{"compound": "clean (100) surface of TiN", "system": "reaction [C7H8N]* + Ru(EtCp)2 → EtCp* + [C7H8N]Ru(EtCp) (Ru(EtCp)2 = bis(ethylcyclopentadienyl)ruthenium) at a full inhibitor layer of p-toluidine (bound by toluidine → C7H8N* + ½ H2; 5.6 per nm²), in-plane cell area 1.78 nm²", "method": "r2SCAN+rVV10", "remark": "not checked against measurements; a surface atom is drawn up, over an unknown barrier; an inhibitor lifts off the surface, over an unknown barrier; from a constrained structure, not a true saddle; its electronic state is in doubt", "ΔE‡ relative to the separated reactants [eV]": 8.13, "E_a from the adsorbed state [eV]": 8.71}
{"compound": "clean W(110) surface", "system": "reaction Mo(PhEt)2 → C16H19Mo* + H* (by C-H scission; Mo(PhEt)2 = bis(ethylbenzene)molybdenum) at a full inhibitor layer of aniline (bound by aniline → C6H6N* + ½ H2; 2.7 per nm²), in-plane cell area 1.48 nm²", "method": "optB88-vdW//r2SCAN+rVV10", "remark": "not checked against measurements; a structure isn't fully relaxed", "ΔE‡ relative to the separated reactants [eV]": 0.28, "E_TS(inhibited) − E_TS(uninhibited), each at its best site [eV]": 3.17, "ΔE, separated reactants → adsorbed products [eV]": -0.70}
{"compound": "a-InGaZnO4 (6.9 OH/nm²)", "system": "reaction O-H* + MoOCl4 → O-MoOCl3* + HCl, in-plane cell area 1.16 nm²", "method": "r2SCAN+rVV10", "remark": "this method missed its lab check on barriers; a higher saddle may lie on the way; an unconfirmed saddle; one patch of a glass that a learned potential made; the slab has a lower form", "ΔE‡ relative to the separated reactants [eV]": -0.88}
{"compound": "bare Cu(111)", "system": "reaction [C4H9S]* + Ru(dmpd)2 → dmpd* + [C4H9S]Ru(dmpd) (Ru(dmpd)2 = bis(2,4-dimethylpentadienyl)ruthenium) at a full inhibitor layer of butanethiol (bound by BuSH → C4H9S* + ½ H2; 6.1 per nm²), 1.48 nm² cell", "method": "r2SCAN+rVV10", "remark": "not checked against measurements; a surface atom is drawn up, over an unknown barrier; an inhibitor lifts off the surface, over an unknown barrier; from a constrained structure, not a true saddle; includes a rearrangement of the surface", "ΔE‡ relative to the separated reactants [eV]": 3.98, "E_a from the adsorbed state [eV]": 4.39}